Calculated properties

Compound & Symmetry & Theory & Result \\
\hline
LaIr3P2 & C2/m & r2SCAN & resistivity times mean free path along worst axis 78.4 ×10⁻¹⁶ Ω m² \\
HfTi2Ni2Pd2As4 & Pm & r2SCAN & resistivity times mean free path along worst axis 273 ×10⁻¹⁶ Ω m² \\
Ca2Ni3CuSi4 & P-4m2 & r2SCAN & resistivity times mean free path along worst axis 21.4 ×10⁻¹⁶ Ω m² \\
Ag1 Hf2 Pd9 & P4/mmm & r2SCAN & resistivity times mean free path along worst axis 49.7 ×10⁻¹⁶ Ω m² \\
Ce2 Mn1 N3 & Immm & r2SCAN & resistivity times mean free path along worst axis 119 ×10⁻¹⁶ Ω m² \\
Ca1 Fe4 Ga8 & I4/mmm & r2SCAN & resistivity times mean free path along worst axis 17.6 ×10⁻¹⁶ Ω m²; spin polarisation of current 26 % \\
Au1 Cu2 In4 & R-3m & r2SCAN & resistivity times mean free path along worst axis 13.1 ×10⁻¹⁶ Ω m² \\
Cu3 Sn1 & P6_3/mmc & r2SCAN & resistivity times mean free path along worst axis 10.7 ×10⁻¹⁶ Ω m² \\